Simulation summary

hydroxylated α-Al2O3(1-102) (4.1 terminal OH/nm², 4.1 bridging OH/nm²), C atom (bonded to 2 H, O and C) of intact adsorbed EtOH, surface coverage 0.82 nm⁻² / PBEsol ΔSCF on r2SCAN+rVV10 geometries (remark: not checked against measurements) / ΔBE C 1s vs. C bonded to 2 H, O and C in EtOH(g): -0.64 eV